DFT results

compound & space group & functional & atomic volume [A^3/atom] \\
\hline
monoclinic intermetallic Ba₄MnCu₄Al & #10 & r²SCAN+rVV10 & 31 \\